DFT results

With HISS + one-dimensional multiphonon theory with HSE06 coupling, we obtain for N incorporated on the O sublattice (NO) in β-Ga2O3 (space group C2/m) (on the O site with 3 Ga neighbours at a mean 1.87 Å, net spin 1 μB at charge +2 and 0 μB at charge +1, in a metastable form at charge +2) (remark: the carrier changes its orbital on the way; the host also self-traps holes; the repulsion is overstated; such values missed their lab check badly, and real capture can be far faster) a direct multiphonon hole capture cross-section at 300 K, charge state +1 of 4.2e-21 cm².

With DFT (r2SCAN), we obtain for an O atom (bonded to 2 In and 2 Ga; 3.72 Å from the defect) at interstitial H (charge -1; as a hydroxyl; nearest metals Ga at 2.5 Å, In at 2.6 Å, In at 2.8 Å, In at 2.9 Å and In at 3.0 Å) in amorphous In-Ga oxide (In:Ga = 1:1) (remark: such values missed their lab check; a learned potential made the glass; metals trap two of the electrons, and in HSE06 such forms are almost never as stable as charge +1; includes a lasting rearrangement of the glass) an oxygen-17 quadrupolar coupling C_Q of 2.23 MHz and a quadrupole asymmetry parameter η of 0.20.

Calculations on gaseous PdCl2 (name: palladium dichloride) with r²SCAN-D4//ωB97X-D3(BJ) (remark: the singlet is spin-contaminated, so the true gap is probably about twice this) yield a S–T gap E_singlet − E_triplet (without ZPVE) of 0.10 eV.

Calculations on substitutional Hf (HfCo) in α-Co with RPBE (remark: this method missed its lab check) yield a lowest eigenvalue of the elastic dipole tensor (positive for lattice expansion) of 10.8 eV, an intermediate eigenvalue of the elastic dipole tensor (positive for lattice expansion) of 10.8 eV and a maximum eigenvalue of the elastic dipole tensor Pij (positive = expansive) of 12.5 eV.